Formula, Space group, Case, Method, Remark, Result
Ta5NbC3, P3m1, "W substituting for Ta (site 4 of 5), 1 in 20", mBEEF, doubtful: it includes the strain energy of another functional's geometry, ΔE_sub 0.87 eV
RhMnP, No. 62, "(010) surface plane, 3.6 Å thick layer", PET-OMat-S (machine-learned potential), -, surface energy σ 1.62 J/m2
V3Sc2O8, No. 12, "(100) surface plane, 9.9 Å thick layer", r²SCAN+rVV10, doubtful: it includes the strain energy of another functional's geometry, surface energy σ 1.87 J/m2
InIr2Ca2, No. 127, -, r2SCAN, -, formation energy per atom -0.47 eV atom⁻¹
NbTaTi2Te2, No. 99, -, PBEsol+DMFT, -, calculated VBM–CBM gap 0.00 eV
In4Mg7Ca3, No. 2, -, r2SCAN, -, unit cell dimension a 4.777 angstrom; lattice parameter b 8.952 angstrom; lattice constant c 9.401 angstrom
Sc10In3Te3, P-62m, "Ga substituting for In, 1 in 6", PBEsol, -, ΔE_sub -0.43 eV
CaRuO3, Pnma, "(001) surface, 10.6 Å film", HSEsol, doubtful: it includes the strain energy of another functional's geometry, surface energy σ 1.46 J/m2
Pd3MnS4, P42/m, -, MACE-MPA-0 (machine-learned potential), -, "single-crystal elastic constant C44 14.77 GPa; ω_max(Γ) of the simulation cell 360.4 1/cm; Poisson's ratio from the Hill-averaged bulk and shear moduli 0.383; speed of sound (longitudinal, polycrystalline) 4.942 km/s; S-wave velocity of the polycrystalline material 2.156 km/s; elastic Debye temperature θD 275.3 K"
Ag8Zn2Ga, C2/m, "(110) surface, 7.8 Å film", r²SCAN+SOC, -, work function 4.17 eV
Nb2SnBaO8, No. 12, "(100) surface plane, 9.0 Å thick layer", r2SCAN, -, ionization energy 6.20 eV
tetragonal antiperovskite Li2HOCl, -, "sheet, 2-layer", rVV10, -, cleaving energy 1.14 J/m2
Hf2ScCaN4, No. 74, "(110) surface plane, 11.4 Å thick layer", HISS, -, density of states within about 0.2 eV of the Fermi energy 0.100 states/eV per atom
V2MoTe6, C2/m, -, HSE06+D3(BJ), -, calculated VBM–CBM gap 0.00 eV
Ni6GeTe2, No. 107, -, optPBE-vdW, -, density of states within about 0.2 eV of the Fermi energy 0.603 states/eV per atom
Ga5PtSc3, No. 189, "(10-10) surface plane, 11.4 Å thick layer", r²SCAN+SOC, doubtful: it includes the strain energy of another functional's geometry, surface energy σ 1.59 J/m2
Zn4Rh2Mg3, No. 12, -, PBEsol, -, cell volume per atom 14.7 Å³/atom
AlCoCu, No. 189, -, PBEsol, -, net spin moment 0.18 μ_B/atom
ZnBeGe2N4, No. 40, -, SCAN, doubtful: it includes the strain energy of another functional's geometry, formation energy per atom -0.43 eV atom⁻¹
PbScIO6, No. 149, -, r2SCAN, -, unit cell dimension a 5.379 angstrom; lattice constant c 5.266 angstrom; crystal density 5.978 g/cm3; average nearest-neighbor distance 1.986 angstrom; shortest interatomic distance 1.885 angstrom
Ir4FeCr4, No. 44, -, r2SCAN, -, compression modulus 322 GPa
Sn2Pd3Sc2, No. 160, -, HISS, -, density of states within about 0.4 eV of the Fermi energy 0.451 states/eV per atom
GeAsSe, No. 12, -, rVV10, -, compression modulus 26 GPa
InAlCl6, C2, -, HSE06+D3, -, calculated minimum direct energy gap 5.407 eV